Formula & Space group & System & Theory & Remark & Result \\
\hline
GaN:Gd (16.7 cat%), layered hexagonal structure with the layers fixed flat & - & film constrained in plane to the (0001) net of the wurtzite phase, equibiaxial strain +3%, alloy modeled by one Ga40Gd8N48 SQS & DFT (PBEsol) & not checked against measurements & lattice constant a 3.392 Å; lattice constant c 4.869 Å \\
Ti2Rh intermetallic & #139 & r2SCAN-relaxed structure & r2SCAN + Boltzmann transport with a constant mean free path & this method missed its lab check & ordinary weak-field Hall coefficient at 295 K (negative if electron-like) (field along a) -0.854 ×10⁻¹⁰ m³/C; ordinary weak-field Hall coefficient at 295 K (negative if electron-like) (field along c) 4.04 ×10⁻¹⁰ m³/C; ordinary weak-field Hall coefficient at 295 K (negative if electron-like) (averaged over directions) 0.777 ×10⁻¹⁰ m³/C \\